Simulation summary

Task: estimate the r²SCAN+SOC result for electrons as charge carriers in RbBe2(BO3)F2 (RBBF) (R-3c).
Answer: thermopower at 900 K for a doping level of 1e+18 cm⁻³ -564 μV/K, thermopower at 900 K for a doping level of 1e+19 cm⁻³ -366 μV/K and thermopower at 900 K for a doping level of 1e+20 cm⁻³ -181 μV/K

Q: What does r²SCAN and r²SCAN+rVV10 give for β-K2Hg3Ge2S8?
A: The largest linear electro-optic coefficient is 8.54 pm/V, the maximum electro-optic figure of merit n³r is 97.2 pm/V and the largest electro-optic n³r normalised to the permittivity along the field is 9.07 pm/V.

Task: estimate the r²SCAN+SOC result for electrons as charge carriers in rock-salt rubidium fluoride (Fm-3m).
Answer: thermopower at 600 K for a doping level of 1e+18 cm⁻³ -489 μV/K, thermopower at 600 K for a doping level of 1e+19 cm⁻³ -294 μV/K and thermopower at 600 K for a doping level of 1e+20 cm⁻³ -120 μV/K

Q: What does r²SCAN+SOC give for electrons in Mg2Pt3O8 (C2/m)?
A: The thermopower at 300 K for a doping level of 1e+18 cm⁻³ is -683 μV/K, the thermopower at 300 K for a doping level of 1e+19 cm⁻³ is -485 μV/K, the thermopower at 300 K for a doping level of 1e+20 cm⁻³ is -290 μV/K and the thermopower at 300 K for a doping level of 1e+21 cm⁻³ is -115 μV/K.

Q: What does r²SCAN+rVV10 give for Cu2CdGeTe4 (I-42m)?
A: The root-mean-square displacement of Cu along one axis at 0 K is 0.053 Å, the root-mean-square displacement of Cd along one axis at 0 K is 0.047 Å, the root-mean-square displacement of Ge along one axis at 0 K is 0.043 Å and the root-mean-square displacement of Te along one axis at 0 K is 0.040 Å.

Q: What does r²SCAN give for MgAl2TeS6 (C2/c) (T/K = 600)?
A: The lattice contribution to the thermal conductivity is 1.6 W/m-K, the isotope-pure lattice thermal conductivity (LTC) is 1.6 W/m-K, the lattice thermal conductivity at a grain size of 100 nm is 1.2 W/m-K, the lattice thermal diffusivity is 0.84 mm²/s, the isochoric heat capacity per unit volume is 1.85 MJ/(m³ K) and the heat-capacity-weighted phonon–phonon linewidth in per cent of frequency is 4.5.

Q: What does r²SCAN give for Ba2Cu3O5 (Cmmm)?
A: The heat capacity per unit mass at constant volume and 298 K is 0.393 J/(g K).

Q: What does r²SCAN give for LiMgAlF6 (P321)?
A: The energy above the convex hull is 0.0 meV per atom, the atomisation energy per atom is 5.07 eV/atom and the theoretical density is 3.19 g/cc.